Simulation summary

[r²SCAN] extra Sb atom in FSG dielectric (SiOF) (7% F), +2 charge state, Fermi level at the middle of the gap, averaged over supercells using the most stable site in each (remark: not checked against measurements; the glass is a bond-switching model): incorporation energy with respect to bulk Sb = 5.05 eV, solution energy relative to a free Sb atom = 2.51 eV